Computed values

formula; symmetry; case; functional; remark; result
SnPb4S2Se3; Cm; (010) surface, 8.5 Å thick; TM; doubtful: it includes the strain energy of another functional's geometry; γ_surf 0.4 J/m²
Mg2SrP2; P-3m1; (11-20) surface, 10.7 Å thick; HSE12s; -; calculated energy band gap 2.0 eV
Al3Fe2Mn; -; (101) thin film, film thickness ~8 Å, {310}-oriented with respect to the parent cubic axes; r2SCAN; doubtful; WF 4.0 eV
Cu2La2O5; Cm; N_O (5-fold site), sublattice concentration 1/20; PBEsol; -; energy of substitution 3.8 eV
Ni2AuSn2Sb2; R-3m; (10-11) surface, 11.0 Å film; LDA; -; γ_surf 0.9 J/m²
Hf4NiAl; P4/mcc; (101) surface, 6.1 Å film; r2SCAN; -; WF 3.8 eV
Li6CoO4; P42/nmc; Cd substituting for Li (site 2 of 2), 1 in 24; v2-sregTM; -; "total spin moment per cell 11 μB; maximum spin magnetic moment on a single atom 2.515 μB"
ordered Hf0.4Zr0.6Se1.4Te0.6; P1; Sb_Se (site 4 of 7), sublattice concentration 1/14; r²SCAN+D3(BJ); -; DOS near E_F (about ±0.4 eV) 0.197 states/eV per atom
Hf3S5Te; P31m; two-dimensional structure, layer number N = 1; HSE06+D3; -; calculated energy band gap 1.6 eV
Ca3Ni4Cu4; I-42m; Ag substituting for Cu, 1 in 12; r²SCAN+rVV10; -; DOS near E_F (about ±0.4 eV) 0.645 states/eV per atom
PdGeSe3; C2/m; -; SCAN; doubtful: it includes the strain energy of another functional's geometry; formation energy from the elements -0.3 eV per atom
ZnPd2Mg6; P-3m1; -; PET-OMAD-S (machine-learned potential); -; average volume per atom 18 A^3/atom